Calculated properties

the gas-phase dissociation Ti(SiCl3)Cl3⁺ (rearranged) → TiCl3 + SiCl3⁺ was studied in ωB97M-V//ωB97X-D3(BJ) (remark: not checked against measurements), where its energy change on dissociation at 0 K equals 2.00 eV. Within ωB97M-V//ωB97X-D3(BJ), the gas-phase dissociation SnCl(OH)2⁺ → SnCl(OH) + OH⁺ (remark: not checked against measurements) is found to have an energy change on dissociation at 0 K of 6.44 eV. the gas-phase dissociation AlMe(dmae)⁺ → AlMe⁺ + dmae (dmae: 2-dimethylaminoethoxo) was studied in ωB97M-V//ωB97X-D3(BJ) (remark: not checked against measurements), where its energy change on dissociation at 0 K equals 6.88 eV. Within ωB97M-V//ωB97X-D3(BJ), the gas-phase dissociation TiCp(OMe)⁺ → TiCp⁺ + OCH3 (remark: not checked against measurements) is found to have an energy change on dissociation at 0 K of 4.45 eV.